We ran r2SCAN+rVV10 on K4NiP2S8 (No. 2) and found that its barycentre of the filled part of the S 3p band referenced to the valence band edge Ev is -2.74 eV. We ran r2SCAN on YPdAuZn (No. 160) and found that its width of the photon-energy range with hyperbolic dispersion is 0.00 eV and its mean imaginary part of the interband dielectric function from 800 to 2500 nm is 29. We ran r2SCAN+rVV10 on SnTe2Se (No. 63) and found that its unscreened Drude plasma energy is 3.70 eV, its unscreened plasma energy (minimum over polarisation directions) is 1.27 eV, its lowest-energy plasmon is 16.19 eV, its solar absorptance αs (opaque) is 44 %, its T_vis of a 10 nm film is 22 % and its width of the photon-energy range with hyperbolic dispersion is 0.00 eV. When YZnAl (Pnma) is calculated with r2SCAN, the average Bader volume of Y is 16.9 Å^3, the average Bader volume of Zn is 24.6 Å^3 and the average Bader volume of Al is 19.8 Å^3. When Tl2VF5 (No. 15) is calculated with r2SCAN+U, the magnitude of the V spin magnetic moment with spin-orbit coupling is 1.52 Bohr magnetons. When IrClF4 (No. 4) is calculated with r2SCAN+rVV10, the shortest Ir–F distance is 1.85 Å and the shortest Ir–Cl distance is 2.19 Å. We ran r2SCAN on Sc8As4PS3 (R-3m) and found that its volume-normalized absorption cross section of a small nanosphere in water (400–700 nm) is 13 μm²/μm³ and its volume-normalized absorption cross section of a small nanosphere in water (700–1350 nm) is 15 μm²/μm³. When ScMo2O6 (No. 4) is calculated with r2SCAN+U, the largest local spin moment inside an integration sphere is 1.05 Bohr magnetons and the energy of the lowest competing magnetic order relative to the lowest altermagnetic order is -8.9 meV per magnetic atom.